{"compound": "H3PO4-assisted hydrolysis of the Si–N bond in the silicon nitride cluster model Si(NHSiH3)(NH2)2-NH2 in aqueous solution", "system": "3 further explicit waters, etchant at 1 mol/L, associative path", "method": "ωB97M-V/SMD//B3LYP-D4", "remark": "this method missed its lab check", "electronic energy of the second transition state relative to the separated reactants (2 H transfers) [kJ/mol]": -88.5, "electronic energy of the third intermediate relative to the separated reactants (adduct) [kJ/mol]": -149.5}
{"compound": "AlH(CH3)2 adsorbed on Al-terminated Al3Ti(110) precovered with 15.0 F per nm²", "system": "1.4 nm² cell", "method": "optB88-vdW//rev-vdW-DF2", "remark": "the same calculation in rev-vdW-DF2 missed its lab check on clean surfaces; the surface itself rearranges; an adsorbed state may be short-lived; the layer has a lower arrangement that the search missed; may include a further rebuilding of the surface", "adsorption energy (negative if bound) [eV]": -1.14}